* native copper oxide modeled as Cu₂O(100) with 5.6 bridging OH nm⁻², reaction O-H* + Ru(EtCp)(dmpd) → O-Ru(dmpd)* + EtCpH (Ru(EtCp)(dmpd) = (2,4-dimethylpentadienyl)(ethylcyclopentadienyl)ruthenium), surface cell area 1.43 nm², p = 10 Pa: transition-state theory on r2SCAN+rVV10 (remark: this method missed its lab check on sticking probabilities; a higher saddle may lie on the way; crowded by its periodic images) log10 k_fwd (k_fwd in s⁻¹, adsorbed reactant) at 250 °C -4.0
* SiO₂ (amorphous, dried, strained exposed Si, 1.4 free OH/nm²), reaction O-H* + Mo(PhEt)2 → O-Mo(PhEt)(PhEt·H)* (Mo(PhEt)2 = bis(ethylbenzene)molybdenum), surface cell area 1.45 nm², p = 10 Pa: transition-state theory on HSE06-D3(BJ)//r2SCAN+rVV10 (remark: r2SCAN+rVV10 missed its lab check on sticking probabilities; a lower path may exist; one patch of a glass that a learned potential made; the slab has a lower form; with estimated vibrations) log10 k_fwd (k_fwd in s⁻¹, adsorbed reactant) at 250 °C -2.2
* bare Cu(111) surface, reaction [C4H7O2]* + Ru(tmm)(CO)3 → [C4H7O2]Ru(tmm)(CO)2* + CO (Ru(tmm)(CO)3 = tricarbonyl(trimethylenemethane)ruthenium) at a full inhibitor layer of butanoic acid (bound by nPrCOOH → C4H7O2* + ½ H2; 6.1 per nm²), surface cell area 1.48 nm², p = 10 Pa: transition-state theory on rev-vdW-DF2//r2SCAN+rVV10 (remark: not checked against measurements; from a constrained structure, not a true saddle; with estimated vibrations) log10 k_fwd (k_fwd in s⁻¹, adsorbed reactant) at 250 °C -29.9
* clean TiN (100) facet, reaction SiMe2(nOct)(NMe2) → C12H28NSi* + H* (by C-H scission, with the H going to the surface's N; SiMe2(nOct)(NMe2) = (dimethylamino)dimethyl(octyl)silane), surface cell area 1.78 nm², p = 10 Pa: transition-state theory on rev-vdW-DF2//r2SCAN+rVV10 (remark: this method missed its lab check on sticking probabilities; crowded by its periodic images; with estimated vibrations) log10 k_fwd (k_fwd in s⁻¹, adsorbed reactant) at 250 °C 2.3
* native oxide of molybdenum, modeled as amorphous MoO₃ with 4.1 OH per nm², reaction [C5H4N]H* + MoO2Cl2 → [C5H4N]MoO2Cl* + HCl at a full inhibitor layer of pyridine (bound by pyridine → C5H4N* + H*; 2.0 per nm²), surface cell area 1.46 nm², p = 10 Pa: transition-state theory on HSE06-D3(BJ)//r2SCAN+rVV10 (remark: not checked against measurements; a structure isn't fully relaxed; from a constrained structure, not a true saddle; its electronic state is in doubt; one patch of a glass that a learned potential made; with estimated vibrations) log10 k_fwd (k_fwd in s⁻¹, adsorbed reactant) at 400 °C 3.6
* F-terminated amorphous HfO₂ (6.7 F nm⁻²), reaction MoCl5 → MoCl4* + Cl* at a full inhibitor layer of butanethiol (bound by BuSH + F* → C4H9S* + HF; 4.2 per nm²), less one molecule per cell,, surface cell area 1.19 nm², p = 10 Pa: transition-state theory on HSE06-D3(BJ)//r2SCAN+rVV10 (remark: not checked against measurements; one patch of a glass that a learned potential made; the slab has a lower form; with estimated vibrations) log10 k_fwd (k_fwd in s⁻¹, adsorbed reactant) at 400 °C 3.3
* bare Ru(0001) surface, reaction [C6H4FN]H* + Ru(EtCp)2 → [C6H4FN]Ru(EtCp)* + EtCpH (Ru(EtCp)2 = bis(ethylcyclopentadienyl)ruthenium) at a full inhibitor layer of FC6H4NH2 (bound by FC6H4NH2 → C6H5NF* + ½ H2; 2.5 per nm²), less one molecule per cell,, surface cell area 1.57 nm², p = 10 Pa: transition-state theory on rev-vdW-DF2//r2SCAN+rVV10 (remark: not checked against measurements; with estimated vibrations) log10 k_fwd (k_fwd in s⁻¹, adsorbed reactant) at 250 °C -10.2
* bare Mo(110), reaction MoCl5 → MoCl4* + Cl* at a full inhibitor layer of benzenethiol (bound by PhSH → C6H5S* + ½ H2; 2.0 per nm²), less one molecule per cell,, 1.54 nm² cell, gas at 10 Pa: transition-state theory on optB88-vdW//r2SCAN+rVV10 (remark: not checked against measurements; its electronic state is in doubt; with estimated vibrations) log10 k_fwd (k_fwd in s⁻¹, adsorbed reactant) at 400 °C 12.4
* wurtzite-type CoO(0001) surface with a bridging OH coverage of 5.7 nm⁻² (model of the native oxide of Co), reaction O-H* + HfCl4 → O-HfCl3* + HCl at a full inhibitor layer of (dimethylamino)trimethylsilane (bound by SiMe3(NMe2) + H* → SiC3H9* + C2H7N; 2.8 per nm²), surface cell area 1.40 nm², p = 10 Pa: transition-state theory on rev-vdW-DF2//r2SCAN+rVV10 (remark: not checked against measurements; from a constrained structure, not a true saddle; the inhibitors move aside, over an unknown barrier; the top may be a constrained point on the way into the layer; this method nearly closes the oxide's gap; with estimated vibrations) log10 k_fwd (k_fwd in s⁻¹, adsorbed reactant) at 250 °C -4.6
* β-Si3N4(0001) with 6.0 OH and 6.0 NH per nm², carrying the product of O-H* + RuCpEt(CO)2 → O-Ru(C5H5)(CO)2* + C2H6, reaction Ru(C5H5)(CO)2* + H2 → RuH(CO)2* + CpH, 1.50 nm² cell, gas at 10 Pa: transition-state theory on optB88-vdW//r2SCAN+rVV10 (remark: not checked against measurements; a lower path may exist; the slab has a lower form; with estimated vibrations) log10 k_fwd (k_fwd in s⁻¹, adsorbed reactant) at 250 °C -6.8
* bare W(110) surface, reaction [C4H7O]* + Mo(cht)(CO)3 → [C4H7O]Mo(cht)(CO)2* + CO (Mo(cht)(CO)3 = tricarbonyl(cycloheptatriene)molybdenum) at a full inhibitor layer of butanal (bound by butanal → C4H7O* + ½ H2; 4.0 per nm²), less one molecule per cell,, surface cell area 1.48 nm², p = 10 Pa: transition-state theory on optB88-vdW//r2SCAN+rVV10 (remark: not checked against measurements; a spectator ligand has slipped on or left its metal; an unconfirmed saddle; with estimated vibrations) log10 k_fwd (k_fwd in s⁻¹, adsorbed reactant) at 250 °C -4.6
* model Ru native oxide: disordered RuO₂ overlayer on Ru(0001), 3.8 OH per nm², reaction Ru(chd)(CO)3 → Ru(CO)3* + chd* (Ru(chd)(CO)3 = tricarbonyl(1,3-cyclohexadiene)ruthenium), surface cell area 1.57 nm², p = 10 Pa: transition-state theory on rev-vdW-DF2//r2SCAN+rVV10 (remark: this method missed its lab check on sticking probabilities; a lower, reacted state exists; its electronic state is in doubt; one patch of a glass that a learned potential made; the saddle may be that of another motion; with estimated vibrations) log10 k_fwd (k_fwd in s⁻¹, adsorbed reactant) at 250 °C -4.3
* 4H-SiC(0001), with one H on each top Si atom, reaction Si-H* + Mo(PhEt)2 → Si-Mo(PhEt)(PhEt·H)* (Mo(PhEt)2 = bis(ethylbenzene)molybdenum), 0.98 nm² cell, gas at 10 Pa: transition-state theory on rev-vdW-DF2//r2SCAN+rVV10 (remark: this method missed its lab check on sticking probabilities; a higher saddle may lie on the way; a lower path may exist; crowded by its periodic images; on the hexagonally stacked one of this polytype's two terraces; other bonds change too; with estimated vibrations) log10 k_fwd (k_fwd in s⁻¹, adsorbed reactant) at 250 °C -16.5
* Si₀.₅Ge₀.₅(100)(2×1) at 1 ML H coverage (one H on each dimer atom), reaction Ge-H* + Si3H8 → Ge-SiH2(SiH3)* + SiH4, surface cell area 1.22 nm², p = 10 Pa: transition-state theory on HSE06-D3(BJ)//r2SCAN+rVV10 (remark: r2SCAN+rVV10 missed its lab check on sticking probabilities; one random arrangement of the alloy; with estimated vibrations) log10 k_fwd (k_fwd in s⁻¹, adsorbed reactant) at 250 °C -6.6
* bare Co(0001) surface, reaction Co(CO)3(NO) → Co(CO)2(NO)* + CO*, surface cell area 0.84 nm², p = 10 Pa: transition-state theory on rev-vdW-DF2//r2SCAN+rVV10 (remark: this method missed its lab check on sticking probabilities) log10 k_fwd (k_fwd in s⁻¹, adsorbed reactant) at 250 °C 12.0